harmonic transition-state theory on rev-vdW-DF2 gives the reaction Ru(C2H5)Cp(CO)2* → Ru(C2H4)Cp(CO)2* + H* on Ru(10-15) precovered with 11.8 H per nm² (surface cell area 1.69 nm²) (remark: this method missed its lab check on clean surfaces' barriers; the barrier may be too high, as the path starts above the reactants' lowest state; may be too fast, as any rise to the separated fragments isn't counted) a 200 °C forward rate constant, log10(k/s⁻¹) of -0.4, a 300 °C forward rate constant, log10(k/s⁻¹) of 1.8, a 400 °C forward rate constant, log10(k/s⁻¹) of 3.4 and a decadic logarithm of the reactive sticking coefficient at 300 °C in the absence of blocking by the layer of -0.1.

r2SCAN-D4//ωB97X-D3(BJ) predicts that the gas-phase protolysis Cu(P(CH3)3)(acac) + HCl → Cu(P(CH3)3)Cl + Hacac (Hacac: acetylacetone (enol), acac: acetylacetonate) (remark: the same calculation in ωB97M-V missed its lab check on activation energies) has an enthalpy of the singlet transition state relative to the separated reactants at 298 K of -30.0 kJ/mol.

r2SCAN-D4//rev-vdW-DF2 predicts that the sublimation 1/2 Fe2(C4H14NSi2)4(s) → FeC8H28N2Si4(g) (C4H14NSi2 has SMILES C[SiH](C)[N-][SiH](C)C) (molecular crystal, space group P1̄, Z = 1 in the primitive cell) (remark: the same calculation in rev-vdW-DF2 missed its lab check on differences between like compounds; the crystal's bond lengths may be wrong, to judge by measurements) has a ΔH_sub(298 K) of 167.9 kJ/mol.

G0W0@ωB97X-D3(BJ)//ωB97X-D3(BJ) predicts that gaseous CuCl(PH3) (name: chloro(phosphine)copper) (remark: not checked against measurements) has a binding energy of occupied level 1 counted down from the HOMO, degenerate levels counted once of 9.4 eV, a binding energy of occupied level 2 counted down from the HOMO, degenerate levels counted once of 9.6 eV, a binding energy of occupied level 3 counted down from the HOMO, degenerate levels counted once of 10.5 eV, a binding energy of occupied level 4 counted down from the HOMO, degenerate levels counted once of 11.0 eV, a binding energy of occupied level 5 counted down from the HOMO, degenerate levels counted once of 11.2 eV and a binding energy of occupied level 6 counted down from the HOMO, degenerate levels counted once of 13.7 eV.

rev-vdW-DF2//r2SCAN+rVV10 predicts that the reaction Cu(acac)2 → Cu(acac)* + acac* (dissociative adsorption) on bare W(110) (1.13 nm² cell) (remark: not checked against measurements) has a reactant adsorption energy (negative if bound) of -5.44 eV and an E_rxn at the most stable site found (product vs. separated reactants) of -5.25 eV.

rev-vdW-DF2 gives NH₂NH(ads) → NH₂N(ads) + H(ads) on the Rh(100) surface (remark: not checked against measurements) a surface reaction energy ΔE, each adsorbate in its own cell of 0.00 eV.

TASK on r2SCAN geometries gives GaN (P63mc) with Zr on 6.25% of the Ga sites (2.7×10²¹ cm⁻³) (periodic array of neutral dopants, at the undoped r2SCAN lattice, no spin-orbit coupling) (remark: the same calculation in HSE06 missed its lab check; the mass is rough, as the band is strongly mixed; dopant states pin the Fermi level, so the carrier count is an estimate) an electron Drude effective mass of 0.509 m_0 and a bare plasma frequency ω_p of 2.08 eV.

r2SCAN predicts that an O atom (of a hydroxyl; neighbours Zn at 2.00 Å (which has 4 O), In at 2.24 Å (5 O), In at 2.52 Å (5 O); H at 0.992 Å; 0.99 Å from the defect) at an O vacancy holding two H (charge +2; as one H on metal and a hydroxyl; the missing O was bonded to 3 In and 1 Zn; nearest metals In at 2.1 Å, In at 2.2 Å, Zn at 2.7 Å, In at 2.7 Å and Zn at 2.9 Å) in amorphous In-Ga-Zn oxide (In:Ga:Zn = 3:1:1) (remark: not checked against measurements; a learned potential made the glass; without the cell's charged background, about 0.2 eV higher per unit of positive charge; with the core hole its sign may differ) has an initial-state O 1s binding energy relative to the average for oxygen in the defect-free film of 0.81 eV and an initial-state oxygen 1s core-electron binding energy minus that of the same atom without the defect of 0.95 eV.

PBE0-D3(BJ) on r2SCAN+rVV10 geometries gives one triplet O2 molecule in HfAl₂O₅ in non-crystalline form (remark: not checked against measurements; a learned potential made the glass; the search can miss sites where the gas takes an electron or reacts; for the intact gas, which may also react with the glass; in some cells the gas is partly an ion, which semilocal DFT favours, or the barrier is only a lower bound for its path, or a lower path may be missing, or some of the gas's spin passes to the glass, or one of the path's saddles is unconfirmed, so the barrier may be too low, or what the saddle joins is unconfirmed, or the top is approximate, as no saddle converged, or another electronic state may be lower) a median permeation activation energy E_P (5 cells, maximum along the most favorable pathway through the glass, measured from the free gas) of 4.00 eV and a median migration energy E_m of 5 model cells (deepest site to the peak of the lowest-barrier path across the glass) of 3.19 eV.

HSE06 gives a Ru-for-Al substitution (Ru_Al) in gallium aluminum phosphide GaAl₃P₄ (space group No. 215) (chemically ordered alloy) (remark: less sure for a partly filled d or f shell) an ε(+1/0) − E_v of 1.05 eV, a donor ionization energy (+1/0) of 1.26 eV, an acceptor ionization energy (0/-1) of 1.73 eV and an E_c − ε(0/-1) of 0.57 eV.

HSE06 on r2SCAN geometries predicts that an O atom (bonded to 1 In and 2 Ga; 2.83 Å from the defect) at an O vacancy with one H 3.2 Å away (charge -1; as H on metal; the missing O was bonded to 3 Ga; the metals nearest to the vacant site are Ga at 1.6 Å, In at 1.8 Å, Ga at 2.1 Å, Ga at 3.1 Å and Ga at 3.4 Å) in amorphous InGaO_x (In/Ga = 1/5) (remark: such values missed their lab check; a learned potential made the glass; metals trap two of the electrons, and in HSE06 such forms are almost never as stable as charge +1) has a ¹⁷O quadrupole coupling C_Q (eQV_zz/h) of -6.36 MHz.

rev-vdW-DF2 gives the band of the antisymmetric N-C stretch of CH3 bonded to N (mixed with the rock of CH3 bonded to N; 2 modes per cell) at the reacting site after the step O-SiMe3* + SiH(NMe2)3 → O-SiH(NMe2)2* + SiMe3(NMe2) (earlier: SiMe3(NMe2) binds at O-H and loses NMe2 as HNMe2) on α-cristobalite SiO2(101) with 4.9 single silanols per nm² (1.6 nm² cell) (remark: not checked against measurements; the product may have lower forms) an infrared band strength per cell for out-of-plane polarisation of 21 km/mol.

HSE06 gives a Cr-for-Si substitution (Cr_Si) in sinoite (Si₂N₂O) (charge -1, spin 3/2, about C1 symmetry, nucleus: Si with 1 O at 1.63 Å and 3 N at 1.68 to 1.73 Å, 3.08 Å from the atom with the most spin) (remark: the isotropic part lacks core polarization) a ²⁹Si principal hyperfine coupling constant (smallest in magnitude) of -5.10 MHz, a ²⁹Si A-tensor principal component of second-largest magnitude of -5.51 MHz and a ²⁹Si principal hyperfine coupling constant of largest magnitude of -7.63 MHz.

PBEsol predicts that the platinum impurity atom on the (111) facet of Cu (space group No. 225) (referenced to platinum replacing a surface-layer copper atom in the middle of the terrace, one solute per 7.6 Å of step, on unreconstructed vicinal (332) with terraces of width 11.7 Å and close-packed B steps exposing triangular microfacets) (remark: not checked against measurements) has a site energy for substitution of a step-edge Cu atom of 0.27 eV, a site energy E_site of an impurity substituting for an outermost-layer Cu atom at the bottom of the step of -0.06 eV, a site energy as a step-attached adatom (extra Cu atom referenced to the bulk) of 1.00 eV and a site energy as a terrace adatom (extra Cu atom referenced to the bulk) of 2.06 eV.

transition-state theory on r2SCAN+rVV10 predicts that a single Ru adatom at a triangular-microfacet step edge (B step) on the (0001) face of Os (remark: this method missed its lab check on barriers; functionals disagree on its spin) has a hop frequency per pathway for crossing the descending step at 25 °C of 890000 s⁻¹, a hop frequency per pathway for crossing the descending step at 100 °C of 1.7e+07 s⁻¹, a hop frequency per pathway for crossing the descending step at 250 °C of 4.7e+08 s⁻¹ and a hop frequency per pathway for crossing the descending step at 400 °C of 3e+09 s⁻¹.

ωB97M-V/SMD//B3LYP-D4 gives H₃PO₄-assisted aqueous Si–N bond hydrolysis at SiF₂-NH in the cyclic silicon nitride cluster model SiF₂NH(SiH₂NH)₃ (3 extra explicit H2O, [etchant] = 1 M, associative pathway) (remark: this method missed its lab check) a relative Gibbs energy of the pre-reactive complex (25 °C, separated reactants as zero) of 29.6 kJ/mol, a G(TS1) − G(separated reactants) for Si–O formation at 25 °C of 32.5 kJ/mol, a Gibbs free energy at 25 °C of adduct intermediate Int1 referenced to the infinitely separated reactants of 19.4 kJ/mol, a relative free energy of the second transition structure (H transfer) at 25 °C, with the sum of the isolated reactants set to zero of 29.3 kJ/mol, a ΔG(IM2) relative to isolated reactants (adduct, T = 25 °C) of 11.0 kJ/mol and a G(TS3, Si-O forming) − G(separated reactants) at 25 °C of 37.7 kJ/mol.

rev-vdW-DF2//r2SCAN+rVV10 gives the removal of one surface atom as GeHCl2(g) on H-passivated Ge(110) slab, one H per top Ge atom, with 2.9 HCl per square nanometre adsorbed on it (1.36 nm² surface cell) (remark: not checked against measurements; a rebuilt layer, which a real surface needn't reach; an upper bound) a removal energy of the most easily removed site found, with surface species providing any ligands of 2.74 eV.

LDA predicts that wz-GaN:Sr,Si with 4.17% Sr and 4.17% Si as percentages of all cation sites (zero stress, single Ga₄₄Sr₂Si₂N₄₈ SQS, lowest-energy unconstrained switching path found, 48 f.u. reversed) (remark: not checked against measurements) has an activation barrier for ferroelectric switching of 111.6 meV per formula unit.

HSE06 on r2SCAN geometries gives diamond (space group Fd-3m) doped with 3.12 at.% substitutional boron on carbon sites (5.5×10²¹ atoms/cm³) (neutral dopants on a regular lattice, r2SCAN cell of the dopant-free crystal, SOC off) (remark: not checked against measurements) an E_V(doped) − E_V(undoped) with the host cores aligned of 0.578 eV, an unfolded spectral weight of the valence band maximum of 94 %, a B contribution to the valence band maximum of 6.2 %, a doping-induced conduction band edge shift (aligned at the host cores) of 0.267 eV, a Bloch character retained by the conduction band edge of 98 % and a B-projected weight of the conduction-band edge of 2.4 %.

TASK gives C on O's site with added H near the interface of amorphous Al2O3 on β-Ga2O3(-201) (0.8 Å into the β-Ga2O3 from interface 1) (remark: one site in one model; a metastable level in HSE06; the passivant doesn't stay bonded at the defect; the defect moves or rebonds away from this site; an unsure charge correction; the same calculation in HSE06 missed its lab check) a thermodynamic transition level ε(+7/+6) relative to the β-Ga₂O₃ VBM of 3.29 eV.

r2SCAN predicts that Cu on Ta's site in ferroelectric LiTaO3 (space group R3c) has a nearest-neighbour Cu–O distance, charge state +3 of 1.80 angstrom, a Cu off-site displacement, q = +3 of 0.68 angstrom, a nearest-neighbour Cu–O distance, charge state +2 of 1.85 angstrom, a Cu off-site displacement, q = +2 of 0.53 angstrom, a nearest-neighbour Cu–O distance, charge state -3 of 1.99 angstrom and a Cu off-site displacement, q = -3 of 0.08 angstrom.

LAK ΔSCF on r2SCAN geometries predicts that a Ga atom (neighbours O at 1.81, 1.84 and 1.90 Å; H at 1.59 Å; nearest metal Zn at 2.95 Å; 1.59 Å from the defect) at an O vacancy holding one H (charge -1; as H on metal; the missing O was bonded to 2 In and 1 Ga; nearest metals In at 1.8 Å, In at 1.8 Å, Ga at 2.1 Å, In at 3.1 Å and Ga at 3.2 Å) in amorphous In-Ga-Zn-O (In:Ga:Zn = 4:2:3) (remark: not checked against measurements; a learned potential made the glass; it may ionize in a larger cell; metals trap two of the electrons, and in HSE06 such forms are almost never as stable as charge +1; without the cell's charged background, about 0.2 eV higher per unit of positive charge) has an E_B(Ga 2p) − ⟨E_B(Ga 2p, defect-free film)⟩ of 0.18 eV.

HSE06 gives the Si-F pair (Si_C–Fᵢ) in 4H-SiC (quasi-cubic (k) C site, total magnetic moment 1 μB for q = +2 and 0 μB for q = +1, metastable configuration for q = +2) (remark: one charge is never the lowest (negative U); such values missed their lab check) a 0 K emission peak width (FWHM) for capture of a CBM electron by the +2 charge state of 0.37 eV.

HSE06 predicts that Mg on Hf's site next to W on Hf's site in monoclinic HfO2 (space group P21/c) (charge -2, spin 1, about C1 symmetry, nucleus: Hf with 7 O at 2.06 to 2.25 Å, 3.41 Å from the atom with the most spin) (remark: hardly checked against measurements for such a metal; the isotropic part lacks core polarization) has a ¹⁷⁷Hf isotropic hyperfine parameter a_iso of 7.93 MHz and a ¹⁷⁷Hf anisotropic hyperfine parameter b (A∥ = a + 2b) of -0.24 MHz.

B3LYP-D4/C-PCM with no outer waters gives the aqueous species VCl₂(OH)₂(H₂O)₂⁻ (octahedral, S = 1) a bond distance R(V–Cl) of 2.460 angstrom, a V–O distance to the hydroxido ligand of 1.884 angstrom, a distance from V to the nearest coordinated water oxygen of 2.193 angstrom and a longest V–water bond distance of 2.213 angstrom.

r2SCAN gives Rhᵢ diffusion in nickel silicide NiSi (space group No. 62) (lattice parameters b < a < c) a net Bader charge of the Rh atom in the transition state of -1.27 e, a Rh magnetic moment at the saddle point of 0 Bohr magnetons, a relaxation volume at the saddle point of 21.4 Å3, a d_min(Rh-Si) at the TS of 2.16 angstrom and a d_min(Rh-Ni) at the TS of 2.56 angstrom.

ωB97M-V/C-PCM//B3LYP-D4 gives Si nitride Si-N bond cleavage by HF₂⁻ (SiF₃-N(SiH₃)₂ cluster, aqueous phase) (2 extra explicit H2O, [etchant] = 1 M, associative pathway) (remark: this method missed its lab check) a G(INT3, adduct) − G(separated reactants) at 25 °C of -66.5 kJ/mol, a ΔG(isolated reactants → Si–N cleavage TS4) at 25 °C of -53.4 kJ/mol and a G(product complex) − G(separated reactants) at 25 °C of -74.2 kJ/mol.

HSE06 gives a P-for-S substitution (P_S) in zinc-blende ZnS (space group No. 216) (total magnetic moment 1 μB for q = +2 and 0 μB for q = +1) (remark: one charge is never the lowest (negative U); such values missed their lab check) an effective vibrational quantum ħΩ at charge +2 along the generalized coordinate Q between charge states +2 and +1 of 13 meV, an E_rel (q = +1, from the q = +2 geometry) of 0.73 eV, a Huang–Rhys factor on the q = +1 potential energy surface, starting from the q = +2 structure of 37, an effective vibrational quantum ħΩ at charge +1 along the generalized coordinate Q between charge states +2 and +1 of 18 meV and a 0 K emission peak width (FWHM) for capture of a CBM electron by the +2 charge state of 0.27 eV.

LAK on r2SCAN geometries gives AlP (F-43m) with a substitutional germanium concentration of 1.5×10²¹ cm⁻³ (6.25% of the aluminum sublattice) (neutral dopants on a regular lattice, r2SCAN cell of the dopant-free crystal, SOC off) (remark: not checked against measurements; its carriers are neither clearly free nor bound) a Ge-projected weight of the conduction-band edge of 6.6 % and a CBM exchange splitting ΔE_ex (minority − majority) of 0.044 eV.

HSE06-D3(BJ)//r2SCAN+rVV10 predicts that the etch step CF3I(g) → CF3 (on 1 O and 2 Sr) + I (on 2 Sr), with the surface's Ti-O, Sr-O and Sr-O parted (CF3I breaking its C-I bond) on bare tetragonal SrTiO3(001), SrO-ended (1.21 nm² cell) (remark: not checked against measurements) has a ΔE‡ relative to the adsorbed state of 2.01 eV, an energy of the TS referenced to the separated reactants of 0.93 eV and a reverse barrier of 4.88 eV.

DD-PBE0 on HSE06 geometries predicts that a Pd-for-Ti substitution (Pd_Ti) in rutile TiO₂ (charge +1, spin 1/2, about C1 symmetry, nucleus: Ti with 6 O at 1.89 to 2.04 Å, 4.57 Å from the atom with the most spin) (remark: a lower, rearranged state exists) has a spin-up minus spin-down electron count in the atom's Voronoi cell of -0.001 electrons.

r2SCAN+rVV10 gives a surface Mo atom (bonded to H and 10 Mo; level with the adsorbate-free surface's top heavy atom) beside intact adsorbed Ta(NtBu)(NEt2)3 on pristine Mo(110) (surface concentration Γ = 0.65 nm⁻²) a d_Mo-H of 2.08 angstrom, a shortest Mo–Mo bond length of 2.65 angstrom and a largest bonded Mo–Mo distance of 3.16 angstrom.